In3ScO6 [R3, rhombohedral], biaxially strained by -0.8% in the (0001) plane / GGA-PBE / conduction-band effective mass: 0.27 m0
Hf3Sn3N8 [P-6], on the lattice of Ge3Sn3N8 / PET-OMAD-S (machine-learned potential) (remark: without LO-TO splitting) / highest Γ-point phonon frequency: 924 1/cm
CaSnZnO3 [P4mm], at 2 GPa / rev-vdW-DF2 / theoretical band gap: 0.22 eV
NbSi7C8 [P3m1, trigonal] / GFN1-xTB (tight binding) / V/N: 11.6 Å³ per atom